## orthorhombic CdHgO2 (space group Pmma), (1+1) SL
r²SCAN+D3(BJ) results
avg. distance from Cd to its 2 NNs: 2.369 Å